Ti5Al in P-62m, #189
functional: HSE06
DOS within ~0.2 eV of E_F: 0.482 states/eV per atom